DFT results

NbRuAs (Pnma) / DFT (r2SCAN) / resistivity times mean free path along worst axis: 64.9 ×10⁻¹⁶ Ω m²
CdFe2I8 (C2/m) / r2SCAN+U+rVV10 / hole mass (along b): 1.4 m_e / hole mass (at 12° from the normal to the ab plane): 5.2 m_e / hole mass (at 12° from a): 9.8 m_e
Au2InGe (R-3m) / DFT (r2SCAN) / colour CIELAB (L*): 92 / colour CIELAB (a*): -1 / colour CIELAB (b*): 0.00 / colour CIELAB (C*): 1
Ni8GeAs2 (C2/m) / DFT (r2SCAN) / permittivity at 633 nm (ε1): -4.5 / permittivity at 633 nm (ε2): 18